First-principles data

At the PBEsol level, zinc-blende SiGe (F-43m) (remark: doubtful) shows a relative energy vs. Pmma ordering of 4.700 meV/atom. At the GFN1-xTB (tight binding) level, orthorhombic Si1 Sn1 (#24) (remark: doubtful: it relaxed to a cell whose proportions differ from the given one's by over 8%) shows a relative energy vs. Pmma ordering of -44.39 meV/atom. According to PBE+D3(BJ), tetragonal O2 Pb1 Sn1 (#119) has a relative energy vs. Pmma ordering of -1.640 meV/atom.